First-principles data

| crystal | case | functional | result |
|---|---|---|---|
| post-reactive complex for TaF₅ + In(CH₃)₃ → Ta(CH₃)F₄ + In(CH₃)₂F (ligand exchange, gas phase) | multiplicity: singlet | ωB97X-D3(BJ) | indium–fluorine distance for the bond that the reaction forms 2.20 Å; In–F Mayer BO (bond made in the reaction) 0.27 |
| intermediate complex in the ligand exchange NbF₅ + In(CH₃)₃ → Nb(CH₃)F₄ + In(CH₃)₂F in the gas phase | singlet, with both the reactant and the product bonds | ωB97X-D3(BJ) | indium–fluorine distance for the bond that the reaction forms 2.20 Å; In–F Mayer BO (bond made in the reaction) 0.25 |
| the reactant complex of the gas-phase ligand exchange InH2F + BH3 → InH3 + BH2F | singlet | ωB97X-D3(BJ) | In–F separation for the bond that undergoes scission in the reaction 1.95 Å; Mayer bond order (MBO) of the In–F bond cleaved during the reaction 0.84; B–H separation for the bond that undergoes scission in the reaction 1.29 Å; Mayer bond order (MBO) of the B–H bond cleaved during the reaction 0.61; indium–hydrogen distance for the bond that the reaction forms 1.96 Å; In–H Mayer BO (bond made in the reaction) 0.34 |